First-principles data

compound & space group & system & theory & remark & result \\
\hline
CoSi2 & Fm-3m & off-center Mo on Co's site & r2SCAN & not checked against measurements & defect formation energy relative to the lowest-energy Mo site at the Co-rich limit where a native defect becomes spontaneous 1.55 eV; defect formation energy relative to the lowest-energy Mo site at the Si-rich limit where a native defect becomes spontaneous 0.61 eV; formation energy above that of the most favorable Mo site, for chemical potentials at the middle of their allowed range 1.08 eV \\
RuAl & Pm-3m & Mo on Al's site & r2SCAN & not checked against measurements & defect formation energy relative to the lowest-energy Mo site at the Ru-rich limit where a native defect becomes spontaneous 0.00 eV; defect formation energy relative to the lowest-energy Mo site at the Al-rich limit where a native defect becomes spontaneous 0.00 eV; formation energy above that of the most favorable Mo site, for chemical potentials at the middle of their allowed range 0.00 eV \\
CuAl2 & I4/mcm & Mo on Al's site & r2SCAN & not checked against measurements & defect formation energy relative to the lowest-energy Mo site at the Cu-rich limit where a native defect becomes spontaneous 0.00 eV; defect formation energy relative to the lowest-energy Mo site at the Al-rich limit where a native defect becomes spontaneous 0.19 eV; formation energy above that of the most favorable Mo site, for chemical potentials at the middle of their allowed range 0.00 eV \\